Computed values

Within r2SCANh, tetragonal InGa2Sb3 in I-4m2 (P = 2 GPa) is found to have a calculated direct band gap of 0.793 eV.
rhombohedral La2TeH4 in R-3m was studied in mBEEF, where its calculated direct band gap equals 2.557 eV.